orthorhombic Ba2OF2 (space group Ibam) | r2SCAN meta-GGA | E_f -3.52 eV per atom
triclinic C12H32O22Yb2 (space group P-1) | r2SCAN+rVV10 | E_f -1.07 eV per atom
tetragonal ZnIn2Po4 (space group I-4) | r2SCAN+rVV10 | E_f -0.29 eV per atom
monoclinic Pr3Si2S8Br (space group C2/c) | r2SCAN meta-GGA | E_f -1.74 eV per atom
tetragonal TiFe4Ni15 (space group P4/mmm) | r2SCAN meta-GGA | E_f -0.18 eV per atom
orthorhombic KPa2S5 (space group Immm) | r2SCAN+rVV10 | E_f -1.85 eV per atom
monoclinic C16H19FO (space group P21) | r2SCAN+rVV10 | E_f -0.19 eV per atom
monoclinic CaCu3P2 (space group C2/m) | r2SCAN meta-GGA | E_f -0.57 eV per atom
orthorhombic CaGa5 (space group Immm) | r2SCAN meta-GGA | E_f -0.26 eV per atom
orthorhombic ZrO2 (space group Pnma) | r2SCAN meta-GGA | E_f -3.64 eV per atom [measured: ZrO2 (baddeleyite, P21/c): formation enthalpy = -1100.6 kJ/mol]
CaRu2O6 (space group Pnma) | r2SCAN meta-GGA | E_f -1.66 eV per atom
orthorhombic Y2Fe2In (space group Cmmm) | r2SCAN meta-GGA | E_f -0.15 eV per atom
YbSe4Br6 (space group P-1) | r2SCAN+rVV10 | E_f -0.69 eV per atom
orthorhombic KHgSbTe3 (space group Cmc21) | r2SCAN+rVV10 | E_f -0.46 eV per atom
monoclinic PbHf3O8 (space group P2) | r2SCAN meta-GGA | E_f -3.06 eV per atom
Ag2MnGeTe4 (space group Pmn21) | r2SCAN+rVV10 | E_f -0.17 eV per atom
hexagonal YScAl (space group P-62m) | r2SCAN meta-GGA | E_f -0.34 eV per atom
monoclinic TbHoCl3 (space group C2/m) | r2SCAN+rVV10 | E_f -2.24 eV per atom
rhombohedral NaTl2PuI6 (space group R3) | r2SCAN+U | E_f -1.19 eV per atom
orthorhombic GdWB4 (space group Pbam) | r2SCAN meta-GGA | E_f -0.60 eV per atom
RuAuAl2 (space group P4/mmm) | r2SCAN meta-GGA | E_f -0.61 eV per atom
La2Rh2Cu (space group C2/c) | r2SCAN meta-GGA | E_f -0.60 eV per atom
DyCu3S3 (space group R-3) | r2SCAN meta-GGA | E_f -1.02 eV per atom
cubic Ba3AsCl3 (space group Pm-3m) | r2SCAN+rVV10 | E_f -2.40 eV per atom
tetragonal MnZnGa2 (space group P4/mmm) | r2SCAN meta-GGA | E_f -0.12 eV per atom
orthorhombic ScZn4Ga2 (space group Cmmm) | r2SCAN meta-GGA | E_f -0.23 eV per atom
triclinic TlMoHCl6 (space group P1) | r2SCAN+U+rVV10 | E_f -0.97 eV per atom
trigonal NaLiUCl6 (space group P-31c) | r2SCAN+U | E_f -2.10 eV per atom
triclinic Ba2ZnSc(BO3)3 (space group P-1) | r2SCAN meta-GGA | E_f -2.94 eV per atom
triclinic C10H8N4 (space group P-1) | r2SCAN+rVV10 | E_f 0.12 eV per atom
hexagonal ordered Cr2Sn0.5Ge0.5C (space group P-6m2) | r2SCAN meta-GGA | E_f 0.00 eV per atom
CrRhO4 (space group Cmmm) | r2SCAN+U | E_f -1.56 eV per atom